Simulation summary

With PBEsol ΔSCF on r2SCAN geometries, we obtain for a vacancy of Zn in InGaZnO4 (P2/m) (Ga and Zn ordered in rows, charge -2, atom: O with 2 Ga at 1.83 to 1.96 Å and 1 Zn at 1.91 Å, 2.1 Å from the defect) (remark: such values missed their lab check) a core-level O 1s binding-energy shift (relative to the same site in the perfect crystal) of -1.29 eV and a core-level O 1s binding-energy shift (relative to the mean over O's sites in the perfect crystal) of -1.19 eV.